gas-phase negative ion formation via e⁻ + BClBr → BBr⁻ + Cl by ωB97M-V//ωB97X-D3(BJ) (remark: not checked against measurements) -> 0 K thermochemical threshold energy 3.35 eV
the gas-phase dissociative electron attachment e⁻ + ReMe → Re + CH3⁻ by ωB97M-V//ωB97X-D3(BJ) (remark: not checked against measurements) -> 0 K thermochemical threshold energy 1.99 eV
gas-phase ion-pair dissociation e⁻ + TiF(NH$_{3}$) → Ti(NH$_{3}$)⁺ + F⁻ + e⁻ by B2GP-PLYP-D3(BJ)//ωB97X-D3(BJ) (remark: not checked against measurements; a ground state's spin is unsure) -> 0 K thermochemical threshold energy 7.99 eV
gas-phase dissociative ionization e⁻ + Nb(OMe) → Nb⁺ + OCH3 + 2 e⁻ by ωB97M-V//ωB97X-D3(BJ) (remark: not checked against measurements; unsure, as CCSD(T) disagrees; an atom's spin-orbit lowering may be too small) -> 0 K thermochemical threshold energy 10.72 eV
gas-phase ion-pair dissociation e⁻ + CHF$_{2}$CF$_{2}$CHF$_{2}$ → CHF$_{2}$CF$_{2}$CHF⁺ + F⁻ + e⁻, parent molecule: 1,1,2,2,3,3-hexafluoropropane by ωB97M-V//ωB97X-D3(BJ) (remark: not checked against measurements) -> 0 K thermochemical threshold energy 10.77 eV
the gas-phase dissociative ionization e⁻ + ZrCl4 → ZrCl3⁺ + Cl + 2 e⁻ by r2SCAN-D4//ωB97X-D3(BJ) (remark: not checked against measurements) -> 0 K thermochemical threshold energy 12.72 eV
gas-phase dissociative electron attachment e⁻ + In(OEt) → In + OEt⁻ by r2SCAN-D4//ωB97X-D3(BJ) (remark: not checked against measurements) -> 0 K thermochemical threshold energy 1.76 eV
gas-phase dissociative electron attachment e⁻ + InCl2(OMe) → InCl2⁻ + OCH3 by ωB97M-V//ωB97X-D3(BJ) (remark: not checked against measurements) -> 0 K thermochemical threshold energy -0.47 eV
gas-phase dissociative ionization e⁻ + SnMe3(SiCl3) → SnMe3 + SiCl3⁺ + 2 e⁻ by r2SCAN-D4//ωB97X-D3(BJ) (remark: not checked against measurements) -> 0 K thermochemical threshold energy 10.74 eV
gas-phase ion-pair dissociation e⁻ + CHF$_{2}$CF$_{2}$CH$_{2}$F → CHF$_{2}$CF$_{2}$CHF⁺ + H⁻ + e⁻, parent molecule: 1,1,2,2,3-pentafluoropropane by PBE0-D3(BJ)//ωB97X-D3(BJ) (remark: not checked against measurements) -> 0 K thermochemical threshold energy 12.74 eV
dissociative electron attachment to gas-phase Ni(CO)$_{2}$(PF$_{3}$) producing Ni(CO)$_{2}$⁻ and PF$_{3}$ by ωB97M-V//ωB97X-D3(BJ) (remark: not checked against measurements; the double hybrid and the other functionals disagree) -> 0 K thermochemical threshold energy 0.78 eV
gas-phase dissociative ionization e⁻ + SnMe3F → SnMe3 + F⁺ + 2 e⁻ by B2GP-PLYP-D3(BJ)//ωB97X-D3(BJ) (remark: not checked against measurements) -> 0 K thermochemical threshold energy 22.67 eV
reaction BH(OH)$_{2}$(g) + e⁻ → BH(OH)(g) + OH⁺(g) + 2e⁻ by PBE0-D3(BJ)//ωB97X-D3(BJ) (remark: not checked against measurements) -> 0 K thermochemical threshold energy 19.16 eV
gas-phase negative ion formation via e⁻ + MoCl$_{5}$(NCO) → MoCl$_{4}$(NCO)⁻ + Cl by B2GP-PLYP-D3(BJ)//ωB97X-D3(BJ) (remark: not checked against measurements) -> 0 K thermochemical threshold energy -2.25 eV
gas-phase ion-pair formation e⁻ + AlF3(OMe2) → AlF2(OMe2)⁺ + F⁻ + e⁻ by PBE0-D3(BJ)//ωB97X-D3(BJ) (remark: not checked against measurements) -> 0 K thermochemical threshold energy 9.77 eV
gas-phase dissociative ionization e⁻ + MeCH=NH → CH3CNH⁺ + H + 2 e⁻, parent molecule: ethanimine by CCSD(T)//ωB97X-D3(BJ) -> 0 K thermochemical threshold energy 10.27 eV
gas-phase ion-pair formation e⁻ + Si(NMe2)3(OH) → Si(NMe2)3⁺ + OH⁻ + e⁻ by PBE0-D3(BJ)//ωB97X-D3(BJ) (remark: not checked against measurements) -> 0 K thermochemical threshold energy 8.88 eV
the gas-phase dissociative electron attachment e⁻ + TaI3 → TaI2 + I⁻ by B2GP-PLYP-D3(BJ)//ωB97X-D3(BJ) (remark: not checked against measurements; a ground state's spin is unsure) -> 0 K thermochemical threshold energy 0.59 eV
the gas-phase ion-pair formation e⁻ + BF3(OMe2) → BF2(OMe2)⁺ + F⁻ + e⁻ by CCSD(T)//ωB97X-D3(BJ) (remark: not checked against measurements) -> 0 K thermochemical threshold energy 9.03 eV
dissociative ionization of gas-phase NiHI by electron impact to give NiI⁺ + H + 2e⁻ by CCSD(T)//ωB97X-D3(BJ) (remark: not checked against measurements; a ground state's spin is unsure) -> 0 K thermochemical threshold energy 10.81 eV
gas-phase dissociative electron attachment e⁻ + ZnEt2(OMe2) → ZnEt(OMe2) + C2H5⁻ by PBE0-D3(BJ)//ωB97X-D3(BJ) (remark: not checked against measurements) -> 0 K thermochemical threshold energy 3.14 eV
gas-phase dissociative electron attachment e⁻ + AlCl2(OMe) → AlCl(OMe)⁻ + Cl by r2SCAN-D4//ωB97X-D3(BJ) (remark: not checked against measurements) -> 0 K thermochemical threshold energy 3.20 eV
reaction Co(SiCl$_{3}$)(CO)$_{4}$(g) + e⁻ → Co(CO)$_{4}$(g) + SiCl$_{3}$⁺(g) + 2e⁻ by B2GP-PLYP-D3(BJ)//ωB97X-D3(BJ) (remark: not checked against measurements; the double hybrid and the other functionals disagree; spin-contaminated) -> 0 K thermochemical threshold energy 12.21 eV
dissociative ionization of gas-phase ZrCl(OH)$_{3}$ by electron impact to give Zr(OH)$_{3}$⁺ + Cl + 2e⁻ by ωB97M-V//ωB97X-D3(BJ) (remark: not checked against measurements) -> 0 K thermochemical threshold energy 11.48 eV